compound  symmetry  system  method  remark  result
one Pt atom on free-standing graphene with a divacancy whose 4 rim atoms are each terminated by one H  -  -  RPBE on r2SCAN+rVV10 geometries  the same calculation in r2SCAN+rVV10 missed its lab check; a lower state that displaces an atom of the sheet isn't counted  E_sheet + E_free atom − E_sheet+atom at the most stable site 1.82 eV; energy of the most strongly bound site measured from the adatom state on the pristine sheet -0.73 eV
one Mn atom on free-standing monolayer 1T-PtS2 with one S vacancy in the upper face  -  -  RPBE on r2SCAN+rVV10 geometries  the same calculation in r2SCAN+rVV10 missed its lab check; a lower state that displaces an atom of the sheet isn't counted  E_sheet + E_free atom − E_sheet+atom at the most stable site 3.10 eV; energy of the most strongly bound site measured from the adatom state on the pristine sheet -0.82 eV
Ir adatom on freestanding perfect graphene, biaxially stretched by 6%  -  -  r2SCAN+rVV10  this method missed its lab check  E_sheet + E_free atom − E_sheet+atom at the most stable site 1.78 eV; transition-state energy for penetration relative to the free atom 0.68 eV; lowest-energy-site energy with respect to bulk iridium 5.81 eV; saddle-point energy for Ir permeation through the sheet, relative to bulk Ir 8.26 eV
one Mo atom on free-standing monolayer 1H-MoS2 with two S vacancies, one in each face and as close as they can be, at 6% biaxial tension  -  -  HSE06+rVV10 on r2SCAN+rVV10 geometries  the same calculation in r2SCAN+rVV10 missed its lab check  E_sheet + E_free atom − E_sheet+atom at the most stable site 5.78 eV; transition-state energy for penetration relative to the free atom -4.50 eV; energy of the most strongly bound site measured from the adatom state on the pristine sheet -3.40 eV; transition-state energy for passing through the sheet, relative to an adatom on the pristine sheet -2.12 eV
isolated Al atom on suspended pristine single-layer h-BN  -  -  rev-vdW-DF2 on r2SCAN+rVV10 geometries  the same calculation in r2SCAN+rVV10 missed its lab check  E_sheet + E_free atom − E_sheet+atom at the most stable site 0.32 eV; transition-state energy for penetration relative to the free atom 5.34 eV
single Ni atom on suspended h-BN monolayer with a tetravacancy centred on one N whose 6 edge atoms are substituted by O  -  -  RPBE on r2SCAN+rVV10 geometries  the same calculation in r2SCAN+rVV10 missed its lab check  E_sheet + E_free atom − E_sheet+atom at the most stable site -0.04 eV; transition-state energy for penetration relative to the free atom 0.66 eV; energy of the most strongly bound site measured from the adatom state on the pristine sheet 0.47 eV; transition-state energy for passing through the sheet, relative to an adatom on the pristine sheet 1.09 eV
isolated Pt atom on substrate-free 1H-NbS2 single layer with a through-thickness S divacancy, one S atom missing from each face at the same lateral site  -  -  rev-vdW-DF2  the same calculation in r2SCAN+rVV10 missed its lab check  E_sheet + E_free atom − E_sheet+atom at the most stable site 6.89 eV; transition-state energy for penetration relative to the free atom -5.70 eV; lowest-energy-site energy with respect to bulk platinum -0.99 eV; saddle-point energy for Pt permeation through the sheet, relative to bulk Pt 0.20 eV; energy of the most strongly bound site measured from the adatom state on the pristine sheet -2.62 eV; transition-state energy for passing through the sheet, relative to an adatom on the pristine sheet -1.44 eV
1H-WS2 monolayer, free-standing, with two side-by-side S vacancies in the upper S plane and one Ru atom  -  -  rev-vdW-DF2 on r2SCAN+rVV10 geometries  the same calculation in r2SCAN+rVV10 missed its lab check  E_sheet + E_free atom − E_sheet+atom at the most stable site 5.29 eV; transition-state energy for penetration relative to the free atom -2.03 eV; energy of the most strongly bound site measured from the adatom state on the pristine sheet -2.41 eV; transition-state energy for passing through the sheet, relative to an adatom on the pristine sheet 0.84 eV
isolated Nb atom on suspended pristine single-layer h-BN  -  -  r2SCAN+rVV10  this method missed its lab check  E_sheet + E_free atom − E_sheet+atom at the most stable site 0.93 eV; transition-state energy for penetration relative to the free atom 4.04 eV; lowest-energy-site energy with respect to bulk niobium 5.83 eV; saddle-point energy for Nb permeation through the sheet, relative to bulk Nb 10.80 eV
Mo  Im-3m  F-O pair (F off-centre on a vacant Mo site and interstitial O), 108-site supercell  DFT (r2SCAN)  not checked against measurements; may include binding to the vacancy beside F; the interaction reaches far, so further shells and periodic images may matter  binding energy of the lowest-energy configuration found (positive = attractive) 2.653 eV
one Fe atom on a free-standing GaSe monolayer missing one Se atom from its upper face  -  -  rev-vdW-DF2 on r2SCAN+rVV10 geometries  the same calculation in r2SCAN+rVV10 missed its lab check  E_sheet + E_free atom − E_sheet+atom at the most stable site 4.58 eV; transition-state energy for penetration relative to the free atom -2.13 eV; energy of the most strongly bound site measured from the adatom state on the pristine sheet -3.73 eV; transition-state energy for passing through the sheet, relative to an adatom on the pristine sheet -1.28 eV
lone Cr atom on a substrate-free h-BN monolayer having a single vacancy at an N site  -  -  r2SCAN+rVV10  this method missed its lab check  E_sheet + E_free atom − E_sheet+atom at the most stable site 1.98 eV; transition-state energy for penetration relative to the free atom 0.60 eV; lowest-energy-site energy with respect to bulk chromium 1.77 eV; saddle-point energy for Cr permeation through the sheet, relative to bulk Cr 4.35 eV; energy of the most strongly bound site measured from the adatom state on the pristine sheet -1.72 eV; transition-state energy for passing through the sheet, relative to an adatom on the pristine sheet 0.86 eV
Cu  Fm-3m  W-P pair (W on Cu's site and P on Cu's site), 108-site supercell, 3.62 Å apart, on lattice sites 3.57 Å apart, sharing 4 host neighbours  DFT (r2SCAN)  this method missed its lab check on indium's pairs in Cu and Ag  binding energy of the complex (positive if association is favoured) -0.162 eV
one Mo atom on a perfect, vacancy-free 1H-TaS2 ML sheet (freestanding)  -  -  rev-vdW-DF2  the same calculation in r2SCAN+rVV10 missed its lab check  E_sheet + E_free atom − E_sheet+atom at the most stable site 5.22 eV; transition-state energy for penetration relative to the free atom -2.77 eV; lowest-energy-site energy with respect to bulk molybdenum 1.55 eV; saddle-point energy for Mo permeation through the sheet, relative to bulk Mo 4.00 eV
one Hf atom on free-standing monolayer 1H-WS2 with one W vacancy  -  -  rev-vdW-DF2 on r2SCAN+rVV10 geometries  the same calculation in r2SCAN+rVV10 missed its lab check  E_sheet + E_free atom − E_sheet+atom at the most stable site 13.38 eV; energy of the most strongly bound site measured from the adatom state on the pristine sheet -11.36 eV
one Cu atom on free-standing graphene with a four-atom vacancy (one C plus its three nearest neighbours removed) whose 6 rim atoms each carry one H  -  -  r2SCAN+rVV10  this method missed its lab check  E_sheet + E_free atom − E_sheet+atom at the most stable site 1.67 eV; transition-state energy for penetration relative to the free atom -0.68 eV; lowest-energy-site energy with respect to bulk copper 2.47 eV; saddle-point energy for Cu permeation through the sheet, relative to bulk Cu 3.45 eV; energy of the most strongly bound site measured from the adatom state on the pristine sheet -1.04 eV; transition-state energy for passing through the sheet, relative to an adatom on the pristine sheet -0.06 eV